Crystal & Space group & Functional & Theoretical VBM–CBM gap [eV] \\
\hline
MgRuIrSn & F-43m & MS-B86bl & 0.00 \\